{"compound": "3C-SiC", "system": "phosphorus–hydrogen defect pair (P_Si–Hᵢ), 3C, charge state 0, point group C3v", "method": "PBEsol at r²SCAN's lattice", "remark": "the defect has a further local mode, which wasn't calculated", "bond length r(P–H) in the defect centre [Å]": 1.759}